First-principles data

hafnon (hafnium orthosilicate), interstitial H atom, net spin 1 μB at charge 0 and 0 μB at charge -1; HSE06 (remark: one charge is never the lowest (negative U); such energies were too low in their lab check); vertical emission energy if radiative (electron capture at charge 0) 1.31 eV; vertical photoionization energy (electron release from charge -1) 5.83 eV; vertical emission energy if radiative (hole capture at charge -1) 1.41 eV; vertical photoionization energy (hole release from charge 0) 5.93 eV
low-density amorphous InGaZnO4 (5.24 g/cm³), O atom (neighbours Ga at 1.85 Å (which has 4 O), Zn at 1.93 Å (4 O), In at 2.17 Å (6 O); 3.27 Å from the defect) at an O vacancy (charge 0; the missing O was bonded to 1 Ga and 2 Zn; nearest metals Ga at 1.6 Å, Zn at 1.7 Å, Zn at 2.1 Å, Zn at 2.9 Å and Ga at 3.0 Å); r²SCAN ΔSCF (remark: not checked against measurements; a learned potential made the glass; includes a lasting rearrangement of the glass); core-level O 1s binding-energy shift (relative to its element's mean in the defect-free film) -0.05 eV
chlorine incorporated in place of oxygen in an amorphous In-Ga-O network (In-to-Ga ratio of 3 to 1), mean over sites, Fermi level at the conduction band minimum, against ½Cl2 and ½O2; HSE06 (remark: a learned potential made the glass; not checked against measurements; the sites that gave a value needn't be typical; some sites trap no further electrons; some of its traps are shallow in r2SCAN, and may ionise in a larger cell); formation energy (charge -1) 3.79 eV
Si substituting for W at the coincidence interface of tetragonal WSi2(110) with Si-terminated 3C-SiC(111), substituting for W 1.3 Å from the interface plane, one antisite atom per 0.71 nm², matched at 4:9 surface cells, rotated by 0.2°, SiC strained by -1.7% and -2.5%; r2SCAN (remark: not checked against measurements; an idealized interface, with no sites tried inside the SiC); segregation energy from a substitutional site in bulk WSi2 (negative if bound) -3.10 eV
fluorite-type cobalt disilicide, (111) top surface, current along [10-1], single crystal with fully diffuse surfaces; r²SCAN + a Boltzmann size-effect model (remark: not checked against measurements; its bulk resistivity comes from a calculation that missed its lab check); thin-film resistivity at 295 K (5 nm thick) 19.0 μΩ cm; thin-film resistivity at 295 K (10 nm thick) 13.8 μΩ cm; thin-film resistivity at 295 K (20 nm thick) 11.1 μΩ cm
SiO2 on Si(110) (model 2), O atom (bonded to 2 Si at 1.61 to 1.68 Å with an angle of 152°; 3.5 Å from the defect's centre; at the interface) at a Si dangling bond (backed by three Si, a centre of the Pb family) (charge -1; 0.9 Å into the Si from the interface) in a stack; HSE06 ΔSCF (remark: atoms' shifts narrowly missed their lab check; one small model of the interface); core-level O 1s binding-energy shift (relative to the same atom without the defect) -0.56 eV
gas-phase dissociative ionization e⁻ + SbH2Me → SbHMe + H⁺ + 2 e⁻; r²SCAN-D4//ωB97X-D3(BJ) (remark: not checked against measurements); thermochemical threshold energy at 0 K 16.33 eV
β-ZrF4(100) with one added ZrF4 unit, reaction Zr* + 4 F* + 2 CH4(g) → ZrF2(CH3)2(g) + 2 HF(g) at the added Zr atom (originally bonded to 6 F), 1.54 nm² cell; rev-vdW-DF2//r²SCAN+rVV10 (remark: r2SCAN+rVV10 missed its lab check on which materials etch); overall reaction energy per atom removed 6.11 eV
(0001) surface of β-Si3N4 with NH2 and NH coverages of 6.0 and 6.0 nm⁻², N atom (in H7HfIN3Si; bonded to 2 H and Hf; accepting an H bond from N; one of 2 alike) of the adsorbed product of the step Hf-N-H* + SiH2I2 → Hf-N-SiH2I* + HI (earlier: HfCl4 binds at N-H and loses Cl as HCl, then NH3 replaces the grafted group's Cl with NH2, releasing HCl (three times)), coverage 0.67 per nm²; r²SCAN ΔSCF on r²SCAN+rVV10 geometries (remark: not checked against measurements; the product may have lower forms); core-level N 1s binding-energy shift (relative to N bonded to 3 H in gaseous NH3) -4.74 eV; initial-state part of the N 1s shift (relative to N bonded to 3 H in gaseous NH3) -2.02 eV; final-state (screening) part of the N 1s shift (relative to N bonded to 3 H in gaseous NH3) -2.72 eV
third transition state in the aqueous cleavage of the Si-N bond of Si(OH)2-NH in the ring Si(OH)2NH(SiH2NH)3 (a cluster model of silicon nitride) by water (helped by H3PO4), 3 further explicit waters, etchant at 1 mol/L, associative path; at this point: Si-N breaks; B3LYP-D4/C-PCM; Si-N distance (bond to the leaving group) 2.473 Å; magnitude of the imaginary frequency 160 cm-1
SrHfO3 in its perovskite form, (001) film at +2% biaxial strain, space group Pnma; r²SCAN+rVV10 (remark: not checked against measurements); share of O in the valence band edge 0.94; share of Hf in the conduction band edge 0.82; share of Sr in the conduction band edge 0.13; share of O in the conduction band edge 0.06
monoclinic gallium(III) oxide, gallium–oxygen divacancy, charge 0, spin 1/2, on the Ga site with 4 O at a mean 1.84 Å and the O site with 3 Ga at a mean 1.91 Å, about Cs symmetry, nucleus: O with 4 Ga at 1.89 to 2.14 Å, 2.71 Å from the atom with the most spin, mean of 2 alike; PBEsol on HSE06 geometries; isotropic ¹⁷O hyperfine coupling a -3.11 MHz; axial ¹⁷O hyperfine coupling b (A∥ = a + 2b) -5.71 MHz; quadrupole coupling eQVzz/h of ¹⁷O -2.07 MHz; net spin on the atom (in its Voronoi cell) 0.033 electrons